First-principles data

wurtzite BeO in P63mc, W migration by the interstitial mechanism, path: the lowest for long-range travel within one plane, charge +2; DD-r2SCAN (remark: a rival form or path lies close; the supercell may bias an open shell's anisotropy; not checked against measurements); ΔP$_{min}$, lowest principal value of the transition-state elastic dipole tensor less the orientational average of the ground-state one (P > 0 for expansion): -8.1 eV; intermediate principal value of the saddle-point elastic dipole tensor relative to the orientation-averaged ground state (positive = expansive): 2.2 eV; largest principal value of the saddle-point elastic dipole tensor relative to the orientationally averaged ground-state dipole tensor (positive for lattice expansion): 17.0 eV
rhombohedral LaAlO3 in R-3c, Sb migration by the interstitial mechanism, path: the lowest for long-range travel, charge +3; r2SCAN (remark: rough, as the host's stress is far from linear; a rival form or path lies close; an unconfirmed saddle; not checked against measurements); ΔP$_{min}$, lowest principal value of the transition-state elastic dipole tensor less the orientational average of the ground-state one (P > 0 for expansion): 2.4 eV; intermediate principal value of the saddle-point elastic dipole tensor relative to the orientation-averaged ground state (positive = expansive): 7.3 eV; largest principal value of the saddle-point elastic dipole tensor relative to the orientationally averaged ground-state dipole tensor (positive for lattice expansion): 11.8 eV
3C-carborundum in F$\bar{4}$3m, V$_\text{Si}$-mediated As$_\text{Si}$ diffusion, path: the lowest for long-range travel, charge 0; HSE06 (remark: a rival form or path lies close; not checked against measurements); ΔP$_{min}$, lowest principal value of the transition-state elastic dipole tensor less the orientational average of the ground-state one (P > 0 for expansion): 2.8 eV; intermediate principal value of the saddle-point elastic dipole tensor relative to the orientation-averaged ground state (positive = expansive): 18.0 eV; largest principal value of the saddle-point elastic dipole tensor relative to the orientationally averaged ground-state dipole tensor (positive for lattice expansion): 24.9 eV
hafnon (hafnium(IV) silicate), Mo$_\text{i}$ migration, path: the lowest for long-range travel along one line, charge +2; HSE06 (remark: the supercell may bias an open shell's anisotropy; not checked against measurements); ΔP$_{min}$, lowest principal value of the transition-state elastic dipole tensor less the orientational average of the ground-state one (P > 0 for expansion): -3.8 eV; intermediate principal value of the saddle-point elastic dipole tensor relative to the orientation-averaged ground state (positive = expansive): 3.7 eV; largest principal value of the saddle-point elastic dipole tensor relative to the orientationally averaged ground-state dipole tensor (positive for lattice expansion): 10.1 eV
BN in F-43m, Zn migration by the interstitial mechanism, path: the lowest for long-range travel, charge 0; HSE06 (remark: not checked against measurements); ΔP$_{min}$, lowest principal value of the transition-state elastic dipole tensor less the orientational average of the ground-state one (P > 0 for expansion): -25.5 eV; intermediate principal value of the saddle-point elastic dipole tensor relative to the orientation-averaged ground state (positive = expansive): -5.8 eV; largest principal value of the saddle-point elastic dipole tensor relative to the orientationally averaged ground-state dipole tensor (positive for lattice expansion): 17.7 eV
quartz-type germanium(IV) oxide, Zn$_\text{i}$ migration, path: the lowest for long-range travel along one line, charge +2; r2SCAN (remark: a rival form or path lies close; not checked against measurements); ΔP$_{min}$, lowest principal value of the transition-state elastic dipole tensor less the orientational average of the ground-state one (P > 0 for expansion): -2.4 eV; intermediate principal value of the saddle-point elastic dipole tensor relative to the orientation-averaged ground state (positive = expansive): -2.3 eV; largest principal value of the saddle-point elastic dipole tensor relative to the orientationally averaged ground-state dipole tensor (positive for lattice expansion): 3.1 eV